Computed values

AgNi4F12 [Pnnn, No. 48] | DFT-r2SCAN (remark: the magnetic order is undecided) | magnetic moment per atom 0.1 Bohr magnetons per atom
CdZn7Se8 [F-43m, No. 216] | DFT-r2SCAN | magnetic moment per atom 0.0 Bohr magnetons per atom
Ge3As2Te3 [R3m, No. 160] | rev-vdW-DF2 | magnetic moment per atom 0.0 Bohr magnetons per atom
Li2CuTaSe4 [P-42m] | DFT-HSE06 | magnetic moment per atom 0.0 Bohr magnetons per atom
GaGe2As [R3m, No. 160] | r2SCAN+rVV10 | magnetic moment per atom 0.0 Bohr magnetons per atom
Li2Ta2OSF8 [P4/n, No. 85] | r2SCANh | magnetic moment per atom 0.0 Bohr magnetons per atom
Na4Li2GeSbS2 [I4/mmm, No. 139] | DFT-r2SCAN | magnetic moment per atom 0.0 Bohr magnetons per atom
MgB7 [Imma, No. 74] | r2SCAN+rVV10 | magnetic moment per atom 0.0 Bohr magnetons per atom
Ca2Fe2N3 [C2/m] | DFT-r2SCAN | magnetic moment per atom 0.0 Bohr magnetons per atom
MgBe2B2 [P-3m1, No. 164] | r2SCAN+rVV10 | magnetic moment per atom 0.0 Bohr magnetons per atom
Rb2Sn4TeBr8 [I4/m, No. 87] | HSEsol | magnetic moment per atom 0.0 Bohr magnetons per atom
In2Te3 [P63mc, No. 186] | optB86b-vdW | magnetic moment per atom 0.0 Bohr magnetons per atom
Al4Ge2SiBS4 [P3m1, No. 156] | DFT-r2SCAN | magnetic moment per atom 0.0 Bohr magnetons per atom
Ti3Ta5 [P-4m2, No. 115] | DFT-r2SCAN | magnetic moment per atom 0.0 Bohr magnetons per atom
CH2O2F2·HF [P21, No. 4] | r2SCAN+rVV10 | magnetic moment per atom 0.0 Bohr magnetons per atom
ZrIrBi [F-43m, No. 216] | r2SCAN+rVV10 | magnetic moment per atom 0.0 Bohr magnetons per atom
Ti3VMoC5 [R3m, No. 160] | DFT-r2SCAN | magnetic moment per atom 0.0 Bohr magnetons per atom
Y2Th2N3 [R-3m] | DFT-r2SCAN | magnetic moment per atom 0.0 Bohr magnetons per atom
Ti2W3Mo5Re4 [P4/mmm, No. 123] | DFT-PBEsol | magnetic moment per atom 0.0 Bohr magnetons per atom
MgAl [Pm-3m, No. 221] | DFT-r2SCAN | magnetic moment per atom 0.0 Bohr magnetons per atom
Ni2BeSi2 [P-3m1, No. 164] | DFT-PBEsol | magnetic moment per atom 0.0 Bohr magnetons per atom
ZrAt2 [P63/mmc] | r2SCAN+D4 | magnetic moment per atom 0.0 Bohr magnetons per atom
SrCaZn2O4 [P21/c] | DFT-r2SCAN | magnetic moment per atom 0.0 Bohr magnetons per atom
PbGeAsO6 [P312, No. 149] | r2SCAN+rVV10 | magnetic moment per atom 0.0 Bohr magnetons per atom
Ir4Ge3As2Se3 [P1, No. 1] | r2SCAN+rVV10 | magnetic moment per atom 0.0 Bohr magnetons per atom
Be8GeSi2As2Se7 [P-4m2] | DFT-r2SCAN | magnetic moment per atom 0.0 Bohr magnetons per atom
Ag2CuO4 [P21/c, No. 14] | r2SCAN+U | magnetic moment per atom 0.0 Bohr magnetons per atom
Nb5TlPb2Te2 [P4/mmm, No. 123] | r2SCAN+rVV10 | magnetic moment per atom 0.0 Bohr magnetons per atom
LiOCN [R3m, No. 160] | DFT-r2SCAN | magnetic moment per atom 0.0 Bohr magnetons per atom
ScTc2 [I4/mmm, No. 139] | DFT-r2SCAN | magnetic moment per atom 0.0 Bohr magnetons per atom
Mn4B6O13 [I-43m, No. 217] | r2SCAN+U | magnetic moment per atom 0.0 Bohr magnetons per atom
LiPo4Te3 [P4/nmm] | r2SCAN+rVV10 | magnetic moment per atom 0.0 Bohr magnetons per atom